First-principles data

[HSE06 hybrid DFT] NaGaO2 in R-3m, on the lattice of AgGaO2: mean electron mass = 0.33 m_e
[DFT-LDA] O1-nickel(IV) oxide in No. 164 (remark: doubtful: it relaxed to a cell whose proportions differ from the given one's by over 8%): hole mass (harmonic mean over directions) = 3.372 m_e
[r2SCAN meta-GGA] CuRh2Te4 in No. 227: density = 7.732 g/cm³, mean distance to the nearest neighbour = 2.595 Å, lattice constant a = 11.02 Å, mean distance from the Te site to its 4 nearest neighbours = 2.633 Å
[r2SCAN meta-GGA] cesium silicofluoride (Cs2SiF6) in No. 225, keeping the Cs2GeF6 lattice: mean distance to the nearest neighbour = 2.039 Å, mean distance from the Si site to its 6 nearest neighbours = 1.701 Å
[DFT (PBEsol)] D019 MoCo3, ε_[1-100] = -3%, uniaxial: density of states within about 0.2 eV of the Fermi level = 0.861 states/eV per atom, spin polarisation near the Fermi level = 1.38 %, largest spin moment on one atom = 0.308 μB, energy relative to the unstrained cell = 13.43 meV/atom, uniaxial stress, positive in tension = -12.93 GPa
[DFT (PBEsol)] HfZrC2 in P4/mmm (remark: without LO-TO splitting): top optical phonon = 563 cm-1
[DFT (PBEsol)] Cs4Au2SbP in No. 38: transverse speed of sound in a polycrystal = 0.946 km/s, elastic Debye temperature = 95.02 K
[optB88-vdW] Y2Cu2In in No. 127, ε_[110] = +0.8%, uniaxial: density of states within about 0.2 eV of the Fermi level = 0.804 states/eV per atom
[DFT (PBEsol)] CaAsP2 in No. 2 (remark: doubtful: it relaxed to a cell whose proportions differ from the given one's by over 8%): hole mass (harmonic mean over directions) = 0.359 m_e, shear modulus (Hill average) = 30.99 GPa, Young's modulus (Hill average) = 78.22 GPa, Poisson's ratio (Hill average) = 0.262, longitudinal speed of sound in a polycrystal = 5.216 km/s
[WC] LiCoSe2 in R-3m: volume = 17 Å³/atom
[EAM (force field)] Co2Pt2Ni3 in No. 12: shear modulus (Hill average) = 59.89 GPa, Young's modulus (Hill average) = 163.6 GPa, Poisson's ratio (Hill average) = 0.366, longitudinal speed of sound in a polycrystal = 4.526 km/s, transverse speed of sound in a polycrystal = 2.083 km/s, elastic Debye temperature = 307.3 K
[r²SCAN+SOC] Au8Zn3 in No. 12: density of states within about 0.4 eV of the Fermi level = 0.255 states/eV per atom